Calculated properties

Compound & Symmetry & System & Theory & Remark & Surface energy σ [J m⁻²] \\
\hline
(11-22)-oriented MgBaO2 surface & P3_121, #152 & - & r2SCAN & - & 1.07 \\
(20-21)-oriented Zn2Nb surface & P6_3/mmc, #194 & - & r2SCAN & - & 2.03 \\
(221)-oriented ZrInF5 surface & Cmce, #64 & - & r2SCAN & - & 0.26 \\
(331)-oriented Al2PtLi surface & Fm-3m, #225 & - & r2SCAN & - & 1.30 \\
InGa7N8 & Cm & (001) surface & r2SCAN & - & 1.74 \\
(001)-oriented ScSe2 surface & C2/m, #12 & - & r2SCAN & - & 0.38 \\
(0001)-oriented 3R-TiLiS2 surface & - & - & r2SCAN & - & 0.53 \\
(21-34)-oriented YCaPS surface & R3m, #160 & - & r2SCAN+rVV10 & - & 1.15 \\
(0001)-oriented Rh3Fe2LiO8 surface & R-3m, #166 & - & r2SCAN+U & may be polar & 0.96 \\
(210)-oriented Ta2AcO6 surface & P4/mmm, #123 & - & r2SCAN+rVV10 & - & 1.36 \\
(110)-oriented CoMnSi4 surface & Cmce, #64 & non-spin-polarized & r2SCAN & - & 1.79 \\
(110)-oriented BeB2CN4 surface & I-42m, #121 & - & r2SCAN & - & 2.33 \\
(11-20)-oriented Sn3CuPt3Hf3CaSb surface & R3m, #160 & - & r2SCAN & - & 1.64 \\
LuCuZnAs2 & Pnma & (010) surface & r2SCAN & - & 0.70 \\
SnGeSbP & P4mm & (210) surface & r2SCAN+rVV10 & - & 0.66 \\
(104)-oriented Co2YSi2 surface & I4/mmm, #139 & non-spin-polarized & PBEsol & - & 2.10 \\
(310)-oriented GaInTe5 surface & I-4, #82 & - & r2SCAN & - & 0.24 \\
LaBeSi & P63/mmc & (20-23) surface & r2SCAN & - & 1.27 \\
(110)-oriented ordered CaZr0.25Ti0.75SiO5 surface & P-1, #2 & - & r2SCAN & - & 0.80 \\
Hf3Be2C4 & C2/c & (010) surface & r2SCAN & - & 2.03 \\
(211)-oriented zinc blende BAs surface & - & - & r2SCAN+rVV10 & may be polar & 2.12 \\
(211)-oriented chalcopyrite GaAgTe2 surface & - & - & r2SCAN+rVV10 & - & 0.50 \\
(130)-oriented GaNi2O4 surface & Imma, #74 & - & r2SCAN & - & 1.39 \\
(011)-oriented MnGe3O8 surface & Immm, #71 & - & r2SCAN & - & 1.25 \\
(110)-oriented Sn6ZnMg5Sb12 surface & I-4, #82 & - & r2SCAN & perhaps lowered by a distortion & 0.50 \\
(102)-oriented InCd surface & P4/nmm, #129 & - & r2SCAN+rVV10 & - & 0.57 \\
(0001)-oriented Ag5Ti2B2 surface & P-3m1, #164 & - & r2SCAN & - & 0.87 \\
(100)-oriented ordered Mg0.5Hg0.5SnAs2 surface & I-4, #82 & - & r2SCAN+rVV10 & perhaps lowered by a distortion & 0.68 \\
Ti3BeB5 & P-62m & (11-21) surface & r2SCAN & - & 3.18 \\
(20-21)-oriented hexagonal AlYO3 surface & - & - & r2SCAN & may be polar & 1.12 \\
(112)-oriented SnZr3O8 surface & I-42m, #121 & - & r2SCAN & - & 1.34 \\
WSi12As6 & P-1 & (001) surface & r2SCAN & - & 0.03 \\